Calculated properties

gaseous ZnFCl (name: chlorofluorozinc) was studied in G0W0@ωB97X-D3(BJ)//ωB97X-D3(BJ), where its binding energy of occupied level 1, counted from the highest, with levels of like energy grouped equals 12.3 eV. gaseous NbO(OH)3 (name: trihydroxooxoniobium) was studied in G0W0@ωB97X-D3(BJ)//ωB97X-D3(BJ) (remark: not checked against measurements), where its binding energy of occupied level 1, counted from the highest, with levels of like energy grouped equals 11.9 eV, its binding energy of occupied level 2, counted from the highest, with levels of like energy grouped equals 12.2 eV, its binding energy of occupied level 3, counted from the highest, with levels of like energy grouped equals 13.6 eV, its binding energy of occupied level 4, counted from the highest, with levels of like energy grouped equals 17.2 eV, its binding energy of occupied level 5, counted from the highest, with levels of like energy grouped equals 26.7 eV and its binding energy of occupied level 6, counted from the highest, with levels of like energy grouped equals 30.7 eV. Within G0W0@ωB97X-D3(BJ)//ωB97X-D3(BJ), gaseous LiI (name: lithium iodide) is found to have a binding energy of occupied level 1, counted from the highest, with levels of like energy grouped of 8.6 eV. gaseous V(NEtMe)3 (name: tris(ethylmethylamido)vanadium) was studied in G0W0@ωB97X-D3(BJ)//ωB97X-D3(BJ) (remark: not checked against measurements), where its binding energy of occupied level 1, counted from the highest, with levels of like energy grouped equals 7.3 eV, its binding energy of occupied level 2, counted from the highest, with levels of like energy grouped equals 7.4 eV, its binding energy of occupied level 3, counted from the highest, with levels of like energy grouped equals 7.6 eV, its binding energy of occupied level 4, counted from the highest, with levels of like energy grouped equals 7.6 eV, its binding energy of occupied level 5, counted from the highest, with levels of like energy grouped equals 8.0 eV and its binding energy of occupied level 6, counted from the highest, with levels of like energy grouped equals 8.4 eV. Within G0W0@ωB97X-D3(BJ)//ωB97X-D3(BJ), gaseous SnH3 (name: tin trihydride) (remark: not checked against measurements) is found to have a binding energy of occupied level 1, counted from the highest, with levels of like energy grouped of 8.5 eV, a binding energy of occupied level 2, counted from the highest, with levels of like energy grouped of 11.7 eV, a binding energy of occupied level 3, counted from the highest, with levels of like energy grouped of 12.0 eV, a binding energy of occupied level 4, counted from the highest, with levels of like energy grouped of 16.4 eV and a binding energy of occupied level 5, counted from the highest, with levels of like energy grouped of 17.1 eV. gaseous TeEtF (name: ethylfluorotellurium) was studied in G0W0@ωB97X-D3(BJ)//ωB97X-D3(BJ), where its binding energy of occupied level 1, counted from the highest, with levels of like energy grouped equals 8.3 eV. Within G0W0@ωB97X-D3(BJ)//ωB97X-D3(BJ), gaseous HfCl2(NH2)2 (name: diamidodichlorohafnium) (remark: not checked against measurements) is found to have a binding energy of occupied level 1, counted from the highest, with levels of like energy grouped of 10.1 eV, a binding energy of occupied level 2, counted from the highest, with levels of like energy grouped of 10.5 eV, a binding energy of occupied level 3, counted from the highest, with levels of like energy grouped of 11.6 eV, a binding energy of occupied level 4, counted from the highest, with levels of like energy grouped of 11.9 eV, a binding energy of occupied level 5, counted from the highest, with levels of like energy grouped of 12.1 eV and a binding energy of occupied level 6, counted from the highest, with levels of like energy grouped of 12.6 eV. gaseous Ir(EtCp)2 (name: bis(ethylcyclopentadienyl)iridium) was studied in G0W0@ωB97X-D3(BJ)//ωB97X-D3(BJ) (remark: not checked against measurements), where its binding energy of occupied level 1, counted from the highest, with levels of like energy grouped equals 4.4 eV, its binding energy of occupied level 2, counted from the highest, with levels of like energy grouped equals 7.4 eV, its binding energy of occupied level 3, counted from the highest, with levels of like energy grouped equals 7.7 eV, its binding energy of occupied level 4, counted from the highest, with levels of like energy grouped equals 7.9 eV, its binding energy of occupied level 5, counted from the highest, with levels of like energy grouped equals 7.9 eV and its binding energy of occupied level 6, counted from the highest, with levels of like energy grouped equals 8.0 eV. gaseous MgMe (name: methylmagnesium) was studied in G0W0@ωB97X-D3(BJ)//ωB97X-D3(BJ) (remark: not checked against measurements), where its binding energy of occupied level 1, counted from the highest, with levels of like energy grouped equals 6.8 eV, its binding energy of occupied level 2, counted from the highest, with levels of like energy grouped equals 9.2 eV, its binding energy of occupied level 3, counted from the highest, with levels of like energy grouped equals 10.0 eV, its binding energy of occupied level 4, counted from the highest, with levels of like energy grouped equals 13.2 eV and its binding energy of occupied level 5, counted from the highest, with levels of like energy grouped equals 21.0 eV. gaseous BrNO (name: nitrosyl bromide) was studied in G0W0@ωB97X-D3(BJ)//ωB97X-D3(BJ), where its binding energy of occupied level 1, counted from the highest, with levels of like energy grouped equals 10.6 eV, its binding energy of occupied level 2, counted from the highest, with levels of like energy grouped equals 10.8 eV, its binding energy of occupied level 3, counted from the highest, with levels of like energy grouped equals 18.1 eV and its binding energy of occupied level 4, counted from the highest, with levels of like energy grouped equals 18.6 eV. Within G0W0@ωB97X-D3(BJ)//ωB97X-D3(BJ), gaseous PbO2 (name: lead dioxide) is found to have a binding energy of occupied level 1, counted from the highest, with levels of like energy grouped of 10.8 eV. gaseous BBr2(SH) (name: dibromo(sulfanyl)borane) was studied in G0W0@ωB97X-D3(BJ)//ωB97X-D3(BJ), where its binding energy of occupied level 1, counted from the highest, with levels of like energy grouped equals 10.6 eV, its binding energy of occupied level 2, counted from the highest, with levels of like energy grouped equals 10.7 eV, its binding energy of occupied level 3, counted from the highest, with levels of like energy grouped equals 11.2 eV, its binding energy of occupied level 4, counted from the highest, with levels of like energy grouped equals 12.7 eV, its binding energy of occupied level 5, counted from the highest, with levels of like energy grouped equals 12.8 eV and its binding energy of occupied level 6, counted from the highest, with levels of like energy grouped equals 13.8 eV. Within G0W0@ωB97X-D3(BJ)//ωB97X-D3(BJ), gaseous HfCl3(NH2) (name: amidotrichlorohafnium) (remark: not checked against measurements) is found to have a binding energy of occupied level 1, counted from the highest, with levels of like energy grouped of 10.7 eV, a binding energy of occupied level 2, counted from the highest, with levels of like energy grouped of 11.8 eV, a binding energy of occupied level 3, counted from the highest, with levels of like energy grouped of 12.2 eV, a binding energy of occupied level 4, counted from the highest, with levels of like energy grouped of 12.5 eV, a binding energy of occupied level 5, counted from the highest, with levels of like energy grouped of 12.7 eV and a binding energy of occupied level 6, counted from the highest, with levels of like energy grouped of 13.1 eV. Within G0W0@ωB97X-D3(BJ)//ωB97X-D3(BJ), gaseous SnMe3(CF3) (name: trimethyl(trifluoromethyl)tin) is found to have a binding energy of occupied level 1, counted from the highest, with levels of like energy grouped of 10.7 eV. Within G0W0@ωB97X-D3(BJ)//ωB97X-D3(BJ), gaseous CHFI (name: fluoroiodomethyl radical) (remark: not checked against measurements) is found to have a binding energy of occupied level 1, counted from the highest, with levels of like energy grouped of 8.8 eV, a binding energy of occupied level 2, counted from the highest, with levels of like energy grouped of 10.5 eV, a binding energy of occupied level 3, counted from the highest, with levels of like energy grouped of 10.6 eV, a binding energy of occupied level 4, counted from the highest, with levels of like energy grouped of 11.4 eV, a binding energy of occupied level 5, counted from the highest, with levels of like energy grouped of 12.9 eV and a binding energy of occupied level 6, counted from the highest, with levels of like energy grouped of 13.2 eV. gaseous Lu(OH)3 (name: trihydroxolutetium) was studied in G0W0@ωB97X-D3(BJ)//ωB97X-D3(BJ) (remark: not checked against measurements), where its binding energy of occupied level 1, counted from the highest, with levels of like energy grouped equals 10.6 eV, its binding energy of occupied level 2, counted from the highest, with levels of like energy grouped equals 10.9 eV, its binding energy of occupied level 3, counted from the highest, with levels of like energy grouped equals 11.2 eV, its binding energy of occupied level 4, counted from the highest, with levels of like energy grouped equals 14.9 eV, its binding energy of occupied level 5, counted from the highest, with levels of like energy grouped equals 15.1 eV and its binding energy of occupied level 6, counted from the highest, with levels of like energy grouped equals 15.4 eV. gaseous MgClI (name: chloroiodomagnesium) was studied in G0W0@ωB97X-D3(BJ)//ωB97X-D3(BJ), where its binding energy of occupied level 1, counted from the highest, with levels of like energy grouped equals 10.2 eV.